Computed values

Calculations on rhombohedral Na3LuCl6 (space group #146) with PET-OMat-S (machine-learned potential) yield a GH of 8.68 GPa, a Hill-averaged Young's modulus of 22.88 GPa, a second-order elastic constant C11 of 33.14 GPa, a second-order elastic constant C12 of 16.38 GPa, a second-order elastic constant C13 of 14.95 GPa and a second-order elastic constant C33 of 30.65 GPa.

Calculations on Hf4BC3 (space group Pm-3m) with PET-MAD-S 1.6 (machine-learned potential) yield a GH of 158.2 GPa, a Hill-averaged Young's modulus of 375.1 GPa, a second-order elastic constant C11 of 441.9 GPa, a second-order elastic constant C12 of 77.47 GPa, a second-order elastic constant C44 of 143.9 GPa and an isotropic Poisson ratio (VRH) of 0.186.

With MACE-MPA-0 (machine-learned potential), we obtain for MnFe2PtNi2 (space group P4mm) a GH of 79.26 GPa, a Hill-averaged Young's modulus of 205.3 GPa, a second-order elastic constant C11 of 263.5 GPa, a second-order elastic constant C12 of 63.47 GPa, a second-order elastic constant C13 of 155.6 GPa and a second-order elastic constant C33 of 262.0 GPa.

With PET-OMat-S (machine-learned potential), we obtain for orthorhombic Fe3Se2 (space group #63) a GH of 39.58 GPa, a Hill-averaged Young's modulus of 97.88 GPa, an isotropic Poisson ratio (VRH) of 0.236, a longitudinal wave velocity of the polycrystalline aggregate of 3.940 km/s, a polycrystalline transverse sound velocity of 2.315 km/s and a θD from the mean sound velocity of 312.3 K.

Calculations on In5GaAs2Sb4 (space group Pm) with PET-OMAD-S (machine-learned potential) yield a GH of 11.47 GPa, a Hill-averaged Young's modulus of 32.20 GPa, an isotropic Poisson ratio (VRH) of 0.403, a longitudinal wave velocity of the polycrystalline aggregate of 3.159 km/s, a polycrystalline transverse sound velocity of 1.273 km/s and a θD from the mean sound velocity of 146.7 K.

Calculations on tetragonal NaGaGeSe4 (space group #82) (lattice fixed to that of AgGaGeSe4) with DFT (PBEsol) yield a GH of 9.16 GPa, a Hill-averaged Young's modulus of 25.33 GPa, a second-order elastic constant C11 of 42.51 GPa, a second-order elastic constant C12 of 26.69 GPa and a second-order elastic constant C13 of 36.11 GPa.

With PET-MAD-S 1.6+D3(BJ) (machine-learned potential), we obtain for triclinic ZrICl (space group #2) a GH of 16.98 GPa, a Hill-averaged Young's modulus of 42.47 GPa, a highest zone-center phonon frequency of the computed cell of 289.5 cm-1, an E − E(C2/m ordering) of 13.03 meV/atom and an isotropic Poisson ratio (VRH) of 0.250.

With MACE-MPA-0 (machine-learned potential), we obtain for tetragonal TaNb2Mn3 (space group #139) (I4/mmm ordering, 67% unlike pairs) a GH of 95.01 GPa, a Hill-averaged Young's modulus of 253.4 GPa, a highest zone-center phonon frequency of the computed cell of 273.5 cm-1, an E − E(P4/mmm ordering) of 1.008 meV/atom, an isotropic Poisson ratio (VRH) of 0.334 and a longitudinal wave velocity of the polycrystalline aggregate of 6.108 km/s.